At the r2SCAN+rVV10 level, triclinic C₁₁H₈Br₃O₇Re (P1̄, No. 2) shows a ΔE_hull of 253 meV atom⁻¹, an atomisation energy per atom of 4.98 eV per atom, a mass density of 3.00 g/cm^3 and a SOC-corrected formation energy of -0.448 eV per atom.

At the DFT (r2SCAN) level, C15 Ir₂Yb shows a shear modulus of elasticity of 83.8 GPa, an elastic modulus of 221 GPa, a Poisson ratio of 0.32, a mass density of 17.6 g/cm^3, a modulus of hydrostatic compression of 205 GPa and an AU of 0.21.

At the DFT (r2SCAN) level, tetragonal BCo₂IrSc (P4/mmm, No. 123) shows a (ρλ)_max (worst transport axis) of 26.6 ×10⁻¹⁶ Ω m².

According to hybrid DFT (HSE06), monoclinic Ag₂F₈GaPb (P2/m, No. 10) has a computed VBM–CBM gap of 0.99 eV.